First-principles data

| Crystal | Space group | Case | Theory | Remark | Result |
|---|---|---|---|---|---|
| orthorhombic nickel monosilicide (001) surface | Pnma | 5.5 Å film | LDA | doubtful: it includes the strain energy of another functional's geometry | surface energy per unit area 2.10 J/m^2 |
| C2CaO6Sr | No. 26 | neutral O vacancy (V_O) (site 1 of 4), 40-atom cell, chemical potentials of the pure elements | WC | - | E$_{f}$ 4.78 eV |
| trigonal ZrTa$_{5}$C$_{6}$ | P-3m1 | point defect $\mathrm{V_{Ta}}$ (q = 0) (site 1 of 3), 36-atom cell | r²SCAN | - | density of states N(E) averaged over approximately E$_{F}$ ± 0.4 eV 0.258 states/eV per atom |
| PdNi2 | C2/c | (001) surface, 8.4 Å film | PET-OMat-S (machine-learned potential) | - | surface energy per unit area 1.65 J/m^2 |